Calculated properties

- a-Al2O3 (7.2 OH/nm²), F atom (bonded to Al of the surface; accepting an H bond from O; one of 2 alike) of reacted ClF3 (split into ClFO (with O from the slab, with no bond to the surface) and 2 × F (on Al)), surface coverage 0.90 nm⁻²: r²SCAN on r²SCAN+rVV10 geometries (remark: one small patch, and a learned potential made the glass; the surface is metastable, as it has a lower form; other products may be lower) Bader effective charge of fluorine in the ground state -0.82 e, F Bader charge (core-hole state, incl. hole charge) -0.05 e, increase in the adsorbate's Bader electron population with the core hole (an overestimate of the charge transfer) 0.17, full span of initial-state F 1s XPS shifts within the set of like atoms (highest − lowest) 0.21 eV
- amorphous SiO2 with 4.1 Si-CH3 per nm², F atom (in a molecule with no bond to the surface; bonded to C; one of 6 alike) of intact adsorbed hexafluoroacetylacetone (enol), coverage 0.69 per nm²: r²SCAN on r²SCAN+rVV10 geometries (remark: one small patch, and a learned potential made the glass; at best metastable, as a reacted form is lower) Bader effective charge of fluorine in the ground state -0.66 e, F Bader charge (core-hole state, incl. hole charge) 0.07 e, increase in the adsorbate's Bader electron population with the core hole (an overestimate of the charge transfer) 0.04, full span of initial-state F 1s XPS shifts within the set of like atoms (highest − lowest) 0.10 eV